Simulation summary

With DFT-LDA, we obtain for Ga substituting for Ge in Li2BaCd2Ge2 (space group R-3m) (1 in 8) a density of states within about 0.4 eV of the Fermi level of 0.292 states/eV per atom.